Calculated properties

With r²SCAN+D3(BJ), we obtain for WSnMo2S8 (space group P-6m2) a ρ of 5.475 g/cm³, a mean nearest-neighbour distance of 2.446 angstrom, an a of 3.271 angstrom, a lattice parameter c of 24.57 angstrom and an avg. NN distance at the Sn site (6 neighbors) of 2.505 angstrom.

Calculations on Ti3Zn2Sn (space group P4/mmm) with r2SCAN meta-GGA yield a ρ of 6.572 g/cm³, a mean nearest-neighbour distance of 2.772 angstrom, an a of 2.922 angstrom, a lattice parameter c of 11.63 angstrom and an avg. NN distance at the Sn site (12 neighbors) of 2.987 angstrom.

With r2SCAN meta-GGA, we obtain for Sc4GeSe2O (space group P2/m) a ρ of 4.863 g/cm³, a mean nearest-neighbour distance of 2.516 angstrom, an a of 6.357 angstrom, a b-axis lattice constant of 3.704 angstrom, a lattice parameter c of 6.540 angstrom and a β (conventional cell) of 109.0 °.

With r2SCAN meta-GGA, we obtain for Pt3Pd2Cu (space group P-3m1) a ρ of 16.34 g/cm³, a mean nearest-neighbour distance of 2.684 angstrom, an a of 2.744 angstrom, a lattice parameter c of 13.43 angstrom and an avg. NN distance at the Pd site (12 neighbors) of 2.773 angstrom.

With HSE06 hybrid DFT, we obtain for LiAgB2S4 (space group I-4) a ρ of 3.557 g/cm³, a mean nearest-neighbour distance of 2.077 angstrom, an a of 5.415 angstrom, a lattice parameter c of 8.428 angstrom, a mean nearest-neighbour (NN) distance of lithium for a coordination number of 4 of 2.453 angstrom and a mean nearest-neighbour (NN) distance of silver for a coordination number of 4 of 2.521 angstrom.

With r2SCAN meta-GGA, we obtain for W2Al (space group I4/mcm) a ρ of 14.31 g/cm³, a mean nearest-neighbour distance of 2.569 angstrom, an a of 6.065 angstrom, a lattice parameter c of 4.982 angstrom and an avg. NN distance at the W site (5 neighbors) of 2.621 angstrom.

Calculations on Hg4S2SeTe (space group I-42m) with r2SCAN meta-GGA yield a ρ of 7.647 g/cm³, a mean nearest-neighbour distance of 2.632 angstrom, an a of 6.154 angstrom, a lattice parameter c of 12.30 angstrom and an avg. NN distance at the Hg site (4 neighbors) of 2.667 angstrom.

Calculations on CaMnF6 (space group R-3) (+1.5% biaxial strain in the (0001) plane) with HSE06 hybrid DFT yield a ρ of 2.708 g/cm³, a mean nearest-neighbour distance of 1.857 angstrom, a d_min(F–first shell) of 1.799 angstrom and a largest F–ligand distance in the first coordination shell of 1.799 angstrom. When unstrained CaMnF6 (LiSbF6 type, R-3) is measured, the density is 3.07 g/cm³ (powder, X-ray density).

Calculations on B3 MgTe (ε_biax = +1.6% in the (001) plane) with r2SCAN meta-GGA yield a ρ of 3.706 g/cm³, a mean nearest-neighbour distance of 2.807 angstrom, a d_min(Te–first shell) of 2.807 angstrom, a largest Te–ligand distance in the first coordination shell of 2.807 angstrom and a perpendicular strain ε⊥ along the (001) normal of -2.179 %. In the lab, unstrained MgTe (wurtzite, P63mc) shows a density of 3.85 g/cm³.

Calculations on SrCuF4 (space group I4/mcm) with r2SCAN meta-GGA yield a ρ of 4.447 g/cm³, a mean nearest-neighbour distance of 1.990 angstrom, an a of 5.660 angstrom, a lattice parameter c of 10.59 angstrom and a mean nearest-neighbour (NN) distance of copper for a coordination number of 4 of 1.890 angstrom. In experiments on SrCuF4 (I4/mcm), a = 5.643, c = 10.672 Å (KBrF4 type).

Calculations on rock-salt CdS (space group Fm-3m) (ε_biax = -0.5% in the (110) plane) with HSE06 hybrid DFT yield a ρ of 5.951 g/cm³, a mean nearest-neighbour distance of 2.713 angstrom, a d_min(S–first shell) of 2.713 angstrom, a largest S–ligand distance in the first coordination shell of 2.726 angstrom and a perpendicular strain ε⊥ along the (110) normal of 0.434 %. Measurements on unstrained CdS (greenockite, hexagonal, P63mc) find a density of 4.82 g/cm³.

With r2SCAN meta-GGA, we obtain for Mo3Rh (space group Pm-3n) a ρ of 10.63 g/cm³, a mean nearest-neighbour distance of 2.554 angstrom, an a of 4.961 angstrom and an avg. NN distance at the Mo site (14 neighbors) of 2.883 angstrom.

Calculations on CaAgBi (space group F-43m) with r2SCAN meta-GGA yield a ρ of 7.110 g/cm³, a mean nearest-neighbour distance of 3.003 angstrom, an a of 6.934 angstrom and an avg. NN distance at the Bi site (4 neighbors) of 3.003 angstrom.

Calculations on CoNiZnGa (space group I-4m2) with DFT (PBEsol) yield a ρ of 9.136 g/cm³, a mean nearest-neighbour distance of 2.462 angstrom, an a of 4.024 angstrom, a lattice parameter c of 5.674 angstrom and an avg. NN distance at the Ga site (12 neighbors) of 2.588 angstrom.

With r2SCAN meta-GGA, we obtain for TaCu (space group P-6m2) a ρ of 13.33 g/cm³, a mean nearest-neighbour distance of 2.771 angstrom, an a of 2.771 angstrom, a lattice parameter c of 4.580 angstrom and an avg. NN distance at the Cu site (12 neighbors) of 2.782 angstrom.

Calculations on Li4SrSb2 (space group R-3m) with DFT (PBEsol) yield a ρ of 3.777 g/cm³, a mean nearest-neighbour distance of 2.841 angstrom, an a of 4.676 angstrom, a lattice parameter c of 25.00 angstrom and an avg. NN distance at the Sb site (7 neighbors) of 2.847 angstrom.